Formula; Space group; Theory; Electronic part of the relative permittivity at the r²SCAN level; observed
BrCl3Pb2; C2/m, #12; DFT-r2SCAN; 3.95; -
keatite (silica); -; DFT-r2SCAN; 2.27; SiO2 (α-quartz, P3121): electronic permittivity 2.4
wollastonite (calcium metasilicate); P-1, #2; DFT-r2SCAN; 2.71; -
Cd4Te5Zn; I-4, #82; DFT-r2SCAN; 7.58; -
thallium(I) oxide (Tl2O); R-3m, #166; DFT-r2SCAN; 11.56; -
Ba3P3Sn; P21/c, #14; DFT-r2SCAN; 9.24; -
Ba2S8Zr3; C2/m, #12; DFT-r2SCAN; 5.92; -
SO2F2; P41212; DFT-r2SCAN; 1.96; -
AlKSb4; Pnma, #62; DFT-r2SCAN; 11.21; -
FeSi-type osmium monosilicide; -; DFT-r2SCAN; 20.93; -
CdTe2Zn; I-42d, #122; DFT-r2SCAN; 7.70; -
Ra2NdTaO6; Fm-3m; DFT-r2SCAN; 4.35; -